First-principles data

r2SCAN+D3(BJ)-ATM predicts that Al₅In₃PAs₇ (Cm) has a calculated largest eigenvalue gap in the neighborhood of the Fermi level of 1.135 eV and a calculated gap between the highest occupied and lowest unoccupied levels of 1.135 eV.
DFT-r2SCAN gives the (001) surface of Pd₄LaGe₂ (P4₂/mnm) (9.8 Å film) a work function Φ of 3.89 eV.
DFT-PBEsol gives the (100) surface of PdGdKO₃ (C2/m) (6.3 Å film) a net magnetic moment μ of 1.17 Bohr magnetons per atom.
HSE06+D3(BJ) predicts that I substituting for Te (site 2 of 2) in BiTe2Br4 (P-1) (1 in 8) has a calculated gap between the highest occupied and lowest unoccupied levels of 0.745 eV, a total magnetic moment per cell of 1 μB and a maximum site-projected spin moment of 0.294 μB.
DFT-r2SCAN predicts that a neutral V_As center (site 4 of 5) in Al₃Ga₃NAs₅ (Pm) (24-atom cell, from the pure elements) has a ΔE_f of 3.18 eV.
DFT-PBEsol predicts that a Ni_Co center (6-fold site) in Al₅Co₂ (P6₃/mmc) (1 in 8) has a DOS within ~0.4 eV of E_F of 0.280 states/eV per atom.
DFT-HSE06 predicts that a (101) surface slab of AlCu₄Sc₅ (about 13 Å thick ({510} on the underlying cubic axes), with Ag for the outermost Cu) has a DOS within ~0.2 eV of E_F of 0.481 states/eV per atom, a spin polarization near the Fermi level of -3.48 % and a maximum site-projected spin moment of 0.269 μB.
DFT-HSE06 predicts that a Ti_Sc center in In₄Sc₄Y₅ (P1̄) (1 in 8) has a DOS within ~0.4 eV of E_F of 0.661 states/eV per atom.
LAK gives the (110) surface of Na₂KP (Fm3̄m) (12.7 Å film) an electron affinity (EA) of 2.40 eV.
DFT-r2SCAN gives Al substituting for C (next to 2 Ge and 2 Sn) in SnGe5C2 (Cm) (1 in 8) a unit-cell edge length a of 12.29 angstrom, a lattice parameter b of 3.746 angstrom, a c lattice constant of 6.595 angstrom, an average distance from the impurity site to the 4 nearest atoms of 2.454 angstrom and a per-atom volume change ΔV/V_0 of 4.593 %.
DFT-PBEsol predicts that the (100) surface of ZrY₂P₃ (I4/mmm) (5.8 Å film) has a DOS within ~0.2 eV of E_F of 0.483 states/eV per atom.
PBEsol+U gives Cu₂MgSiS₂Se₂ (Fmm2) a hole effective mass (harmonic mean over directions) of 0.468 m_0.